First-principles data

| Compound | Space group | Case | Method | Remark | Result |
|---|---|---|---|---|---|
| germanium(II) selenide | - | sheet, in the GeTe lattice | LAK | - | directional harmonic mean hole mass ⟨1/m$_{h}$*⟩⁻¹ 0.312 mₑ |
| SnCdO$_{2}$ | P4mm, tetragonal | pressurized to 1.5 GPa | PBE+D3(BJ) | - | directional harmonic mean hole mass ⟨1/m$_{h}$*⟩⁻¹ 0.689 mₑ |
| CuPt-ordered InGaP$_{2}$ | R3m, rhombohedral | biaxially strained by +0.75% in the (0001) plane | mBJ | - | directional harmonic mean hole mass ⟨1/m$_{h}$*⟩⁻¹ 0.263 mₑ |
| Pb$_{3}$MgSnS$_{5}$ | I4mm, tetragonal | (100) in-plane biaxial strain of +3%, no out-of-plane cell relaxation | PBEsol | - | directional harmonic mean hole mass ⟨1/m$_{h}$*⟩⁻¹ 0.269 mₑ; total energy per atom referenced to zero strain 14.15 meV/atom; half-trace of the in-plane stress tensor (compression negative) 2.813 GPa |
| GaSc$_{3}$O$_{6}$ | R3, rhombohedral | biaxially strained by +1% in the (0001) plane | PBEsol | - | directional harmonic mean hole mass ⟨1/m$_{h}$*⟩⁻¹ 1.232 mₑ; total energy per atom referenced to zero strain 2.361 meV/atom; half-trace of the in-plane stress tensor (compression negative) 3.705 GPa |
| SnSiC$_{2}$ | P$\bar{6}$m2, hexagonal | - | LDA | doubtful | directional harmonic mean hole mass ⟨1/m$_{h}$*⟩⁻¹ 0.569 mₑ |
| Ba$_{2}$BiTaO$_{6}$ | I4/m, tetragonal | - | PBE | - | directional harmonic mean hole mass ⟨1/m$_{h}$*⟩⁻¹ 0.407 mₑ |
| GaAl$_{2}$P$_{3}$ | P3m1, trigonal | biaxially strained by -0.5% in the (11$\bar{2}$0) plane | LDA | - | directional harmonic mean hole mass ⟨1/m$_{h}$*⟩⁻¹ 0.275 mₑ |